- tetragonal FeGa₂ in P4/mmm: GGA-PBEsol electronic density of states near the Fermi level (within about 0.2 eV) 0.793 states/eV per atom, Fermi-surface average of vF 2.819 10⁵ m/s, spin polarization near EF -43.22 %, maximum atom-resolved spin moment 1.887 Bohr magnetons